Calculated properties

At the r2SCAN+rVV10 level, YIrAl [Imma, no. 74] shows a DOS near EF (about ±0.4 eV) of 0.575 states/eV per atom.

At the GGA-PBEsol level, TiVSiGe [Pmmm] (2 + 2 superlattice) shows a DOS near EF (about ±0.4 eV) of 0.649 states/eV per atom.

At the GGA-PBE level, ZrTiN₂ [P4/nmm, no. 129] (4/4 superlattice) shows a DOS near EF (about ±0.4 eV) of 0.389 states/eV per atom.

At the PW91 level, MoB₂ [P6₃/mmc, no. 194] shows a DOS near EF (about ±0.4 eV) of 0.268 states/eV per atom.

According to GGA-PBEsol, Co₆AgIr [P6̄m2, no. 187] (1/1 superlattice) has a DOS near EF (about ±0.4 eV) of 1.016 states/eV per atom, a spin polarization near the Fermi level of -49.79 % and a largest atomic spin magnetic moment of 1.832 μB.

At the GGA-PBEsol level, InAlNSb [P3m1] shows a DOS near EF (about ±0.4 eV) of 0.236 states/eV per atom.

According to GGA-PBEsol, SrGa₂ [I4₁/amd, no. 141] has a DOS near EF (about ±0.4 eV) of 0.559 states/eV per atom.

At the GGA-PBE level, PtSeTe [P3m1, no. 156] shows a DOS near EF (about ±0.4 eV) of 0.317 states/eV per atom.

At the GGA-PBE level, α-Ti shows a DOS near EF (about ±0.4 eV) of 1.253 states/eV per atom.

At the GGA-PBEsol level, Mn2NiCuBiSb [Pmm2] (1 + 1 superlattice) shows a DOS near EF (about ±0.4 eV) of 0.371 states/eV per atom, a spin polarization near the Fermi level of -2.83 % and a largest atomic spin magnetic moment of 3.872 μB.

At the LDA (VWN) level, AlFe₂ [Fd3̄m, no. 227] shows a DOS near EF (about ±0.4 eV) of 1.070 states/eV per atom, a spin polarization near the Fermi level of 12.37 % and a largest atomic spin magnetic moment of 1.376 μB.

At the AM05 level, ZrSeTe [C2/m, no. 12] shows a DOS near EF (about ±0.4 eV) of 0.255 states/eV per atom.

At the r2SCAN+D3(BJ) level, HfZrTaNbSe₈ [Pm, no. 6] (2/2 superlattice) shows a DOS near EF (about ±0.4 eV) of 0.410 states/eV per atom.

At the r²SCAN level, Pt₂CuAl [P4/mmm, no. 123] shows a DOS near EF (about ±0.4 eV) of 0.194 states/eV per atom.

According to r²SCAN, CrFe [Pm3̄m, no. 221] (1/1 superlattice) (remark: doubtful) has a DOS near EF (about ±0.4 eV) of 0.597 states/eV per atom, a spin polarization near the Fermi level of 44.77 % and a largest atomic spin magnetic moment of 2.901 μB.

According to GGA-PBE, BaSrPt₂Al₂ [Pmm2, no. 25] (1/1 superlattice) has a DOS near EF (about ±0.4 eV) of 0.676 states/eV per atom.

At the LDA level, TaNbCN [Pm] shows a DOS near EF (about ±0.4 eV) of 0.504 states/eV per atom.

At the GGA-PBE level, Hf₃Zr₃C₂N₂ [R32, no. 155] (1/1 superlattice) shows a DOS near EF (about ±0.4 eV) of 0.577 states/eV per atom.

At the r²SCAN level, PdPtSi₂ [P2₁/m, no. 11] (1/1 superlattice) shows a DOS near EF (about ±0.4 eV) of 0.230 states/eV per atom.

At the GGA-PBEsol level, Co₂PdPtNi₄ [P2/m, no. 10] (1/1 superlattice) shows a DOS near EF (about ±0.4 eV) of 1.339 states/eV per atom, a spin polarization near the Fermi level of -65.07 % and a largest atomic spin magnetic moment of 1.789 μB.

At the LAK level, KLaBi [Imm2, no. 44] shows a DOS near EF (about ±0.4 eV) of 0.481 states/eV per atom.

At the GGA-PBEsol level, Co₄Mn₂TiSb [P4/nmm, no. 129] (2/2 superlattice) shows a DOS near EF (about ±0.4 eV) of 0.502 states/eV per atom, a spin polarization near the Fermi level of 33.93 % and a largest atomic spin magnetic moment of 3.363 μB.

According to r²SCAN, PtNiZn₂ [Pmmm, no. 47] has a DOS near EF (about ±0.4 eV) of 0.275 states/eV per atom.

At the r²SCAN level, PdPtBiSn [P3m1] (1 + 1 superlattice) shows a DOS near EF (about ±0.4 eV) of 0.418 states/eV per atom.

At the GGA-PBEsol level, HfTiZr₂N₄ [Pmm2, no. 25] (1/1 superlattice) shows a DOS near EF (about ±0.4 eV) of 0.290 states/eV per atom.

At the PBE+D3(BJ) level, ZrSnSe₄ [C2/m, no. 12] shows a DOS near EF (about ±0.4 eV) of 0.268 states/eV per atom.

At the r²SCAN level, Ag₂CuAl [P4/mmm, no. 123] shows a DOS near EF (about ±0.4 eV) of 0.268 states/eV per atom.

At the GGA-PBE level, Mn2Co2SbAs [P-4m2] (1 + 1 superlattice) shows a DOS near EF (about ±0.4 eV) of 0.583 states/eV per atom, a spin polarization near the Fermi level of 80.94 % and a largest atomic spin magnetic moment of 3.291 μB.

At the GGA-PBE level, TaVCN [P3m1, no. 156] shows a DOS near EF (about ±0.4 eV) of 0.620 states/eV per atom.

According to PBE+D3, SnGeSe₄ [P3̄m1, no. 164] (1/1 superlattice) has a DOS near EF (about ±0.4 eV) of 0.238 states/eV per atom.

According to r²SCAN, Mn₂Fe₂CoNi [P4mm, no. 99] (1/1 superlattice) has a DOS near EF (about ±0.4 eV) of 0.634 states/eV per atom, a spin polarization near the Fermi level of -9.74 % and a largest atomic spin magnetic moment of 3.349 μB.

According to GGA-PBEsol, Mg₂SeSO₂ [R3m, no. 160] (1/1 superlattice) has a DOS near EF (about ±0.4 eV) of 0.246 states/eV per atom.